Simulation summary

r2SCAN predicts that Sn on Ta's site in amorphous Cu50Ta50 (mean over sites) (remark: this method missed its lab check; a learned potential made the glass; only 2 sites gave a value; sites were chosen for an easy hop of the host's atom) has an activation energy of the vacancy hop relative to Ta's own (barrier difference less binding) of -0.50 eV.
r2SCAN predicts that Li_Ta in a-Ru$_{50}$Ta$_{50}$ (site average) (remark: this method missed its lab check; a learned potential made the glass; only 2 sites gave a value; sites were chosen for an easy hop of the host's atom) has an activation energy of the vacancy hop relative to Ta's own (barrier difference less binding) of -0.71 eV.